We ran r²SCAN+rVV10 on the reaction Al(CH3)3(g) → Al(CH3)2* + CH3* (dissociative adsorption; Al(CH3)2 goes to the N rest atom and CH3 to the Al adatom) at an adatom and the nearest rest atom (bare Al and bare N) on clean AlN(000-1)-2×2 with Al adatoms (1.00 nm² cell) and found that its Bader atomic charge Q(N) of the reacting atom in the transition-state structure is -2.51 e and its Bader atomic charge Q(C) of the reacting atom in the transition-state structure is -0.99 e.